Computed values

Crystal; Space group; System; Functional; Remark; Result
ordered NbGa₀.₅Al₁.₅; R3̄m; P = 9 GPa; MACE-MPA-0 (machine-learned potential); -; lowest optical phonon at the zone centre (negative if imaginary) 72.57 cm⁻¹
CuSn; R3̄m; -; HSE06 hybrid DFT; -; "density of states within about 0.2 eV of the Fermi level 0.319 states/eV per atom; mean Fermi velocity 13.69 10⁵ m/s"
In₂AuPt₅; I4/mmm; -; r2SCAN meta-GGA; -; "density 17.68 g/cm³; mean distance to the nearest neighbour 2.849 Å; lattice constant a 5.735 Å; lattice constant c 8.007 Å; mean distance from the Pt site to its 12 nearest neighbours 2.855 Å"
ordered Ba₀.₅Sr₀.₅SnTe₂; P2/m; -; WC; -; calculated band gap 1.1 eV
Ba2LuPO6; Fm-3m; -; r2SCAN meta-GGA; without LO-TO splitting; highest zone-center phonon frequency 755 cm-1
V₂Cu₃O₈; P1̄; -; DFT (PBEsol); doubtful: it relaxed to a cell whose proportions differ from the given one's by over 8%; formation energy -1.5 eV/atom
MgTiNiCu; F-43m; -; DFT-LDA; -; volume 13 Å³/atom
Cd2Zn2S3Te; P3m1; -; mBEEF; -; formation energy -0.6 eV/atom
BaCaCdSb2; Cmc21; -; PET-MAD-S 1.6 (machine-learned potential); without LO-TO splitting; highest zone-center phonon frequency 219 cm-1
Zn4SSeTe2; Cm; -3% uniaxial strain along [010]; HSE06 hybrid DFT; -; "calculated smallest direct gap 1.183 eV; energy relative to the unstrained cell 5.446 meV/atom; uniaxial stress, positive in tension -2.345 GPa"
AlNaSe₂; C2/c; (001) in-plane biaxial strain of +1.6%; PET-OMat-S+D3(BJ) (machine-learned potential); doubtful: it relaxed to a cell whose proportions differ from the given one's by over 8%; volume 24 Å³/atom
CaOCl; C2/m; -; r2SCAN+D3(BJ); -; volume 19 Å³/atom